DFT results

low-density a-InGaZnO<sub>4</sub> (ρ = 5.53 g/cm³), Ga atom (neighbours O at 1.86, 1.94, 2.02 and 2.07 Å; H at 1.61 Å; nearest metal Ga at 2.76 Å; 1.61 Å from the defect) at interstitial H (charge -1; as H on metal; nearest metals Ga at 1.6 Å, Zn at 1.7 Å, Ga at 3.1 Å, Ga at 3.1 Å and Ga at 3.1 Å) by HSE06 on r²SCAN geometries (remark: such values missed their lab check; a learned potential made the glass; usually not the lowest form at this charge) → nuclear quadrupole coupling constant C_Q of ⁷¹Ga -18.1 MHz, EFG asymmetry parameter η 0.69